Formula, Symmetry, Case, Method, Remark, Result
rutile germanium dioxide, -, "Ti(Ge) defect, M_tot = 0 μ_B at q = 0, M_tot = 1 μ_B at q = -1", r2SCAN meta-GGA, "one charge would lose its carrier to a band; from an extrapolated curve; such barriers missed their lab check, and real ones can be far lower", Marcus capture barrier (electron capture at charge 0) 0.46 eV; Marcus capture barrier (hole capture at charge -1) 1.98 eV
diamond cubic silicon, -, "Mg(Si) defect, M_tot = 3 μ_B at q = +1, M_tot = 2 μ_B at q = 0", HSE06 hybrid DFT, "the spin is unsure; such barriers missed their lab check, and real ones can be far lower", Marcus capture barrier (electron capture at charge +1) 1.15 eV; Marcus capture barrier (hole capture at charge 0) 0.01 eV
beta-gallium oxide, C2/m, "N(O) defect, at the O site with 3 Ga neighbors (average distance 1.91 Å), spin moment 0 μB in the +3 charge state and 1 μB in the +2 charge state, with the +3 charge state in a metastable structure", r2SCAN meta-GGA, "one charge is never the lowest (negative U); a lower electronic state was found; one charge would lose its carrier to a band; the host also self-traps holes; from an extrapolated curve; such barriers missed their lab check, and real ones can be far lower", Marcus capture barrier (hole capture at charge +2) 0.43 eV
zinc-blende SiGe, F-43m, "Se on Si's site, an ordered alloy, net spin 1 μB at charge +1 and 0 μB at charge 0", DD-r²SCAN, "such barriers missed their lab check, and real ones can be far lower", Marcus capture barrier (electron capture at charge +1) 1.05 eV